Calculated properties

Calculations on calcium digermanide (CaGe2) (space group P-3m1) with r²SCAN yield a formation energy of -0.54 eV per atom.

With r²SCAN, we obtain for Al5SiP4 (space group R3m) a formation energy of -0.50 eV per atom.

With r²SCAN, we obtain for NaMgBr2Cl (space group Pnma) a formation energy of -1.84 eV per atom.

Calculations on Cs9AuO (space group Cmmm) with r²SCAN yield a formation energy of -0.34 eV per atom.

Calculations on CsY2BiO6 (space group R-3) with r²SCAN yield a formation energy of -2.47 eV per atom.

Calculations on CaY3Te4 (space group Pm-3m) with r²SCAN+rVV10 yield a formation energy of -1.62 eV per atom.

With r²SCAN, we obtain for Zr7NbW (space group R3) a formation energy of 0.08 eV per atom.

Calculations on WO2 (space group P21/c) with r²SCAN+U yield a formation energy of -1.84 eV per atom. When it is measured, the formation enthalpy is -589.5 kJ/mol (298.15 K).

Calculations on BeCoAlO4 (space group P4_122) with r²SCAN+U yield a formation energy of -2.51 eV per atom.

With r²SCAN, we obtain for Be3CoSe4 (space group I-42m) a formation energy of -0.75 eV per atom.

Calculations on AgCl (space group F-43m) (no spin) with r²SCAN yield a formation energy of -0.59 eV per atom. When AgCl (Fm-3m) is measured, the formation enthalpy is -127.1 kJ/mol (298 K).

With HSE06, we obtain for RuOs3Al12 (space group Amm2) a formation energy of -0.57 eV per atom.

With r²SCAN+rVV10, we obtain for potassium pentavanadate (K3V5O14) (space group P-1) a formation energy of -2.53 eV per atom.

Calculations on Hf2TiO3 (space group P-62m) with r²SCAN yield a formation energy of -2.78 eV per atom.

With r²SCAN+U, we obtain for Lu3Cu6ScIn2O12 (space group C2/m) a formation energy of -2.24 eV per atom.

With PBEsol, we obtain for Nb4As3Se (space group P-6m2) a formation energy of -0.76 eV per atom.

Calculations on Cu2GaAl2 (space group P-3m1) with r²SCAN yield a formation energy of -0.13 eV per atom.

Calculations on platinum disulphide (PtS2) (space group P-3m1) with HSE06+D3 yield a formation energy of -0.42 eV per atom. Experiment gives PtS2 (P-3m1) a formation enthalpy of -108.8 kJ/mol.

With r²SCAN, we obtain for NaTiO(PO4) (space group Pnma) a formation energy of -2.79 eV per atom.

Calculations on RbZnBrCl2 (space group Pnma) with r²SCAN+rVV10 yield a formation energy of -1.68 eV per atom.

With r²SCAN, we obtain for NaPd3Hg5 (space group P6/mmm) a formation energy of -0.22 eV per atom.

With r²SCAN+rVV10, we obtain for K2Tl4La2SeS5 (space group Pm) (non-spin-polarized) a formation energy of -1.41 eV per atom.

Calculations on LiCa2AlSi2 (space group Ibam) with PBEsol yield a formation energy of -0.48 eV per atom.

Calculations on Cu5ZnO8 (space group I-4m2) with r²SCAN+U yield a formation energy of -0.75 eV per atom.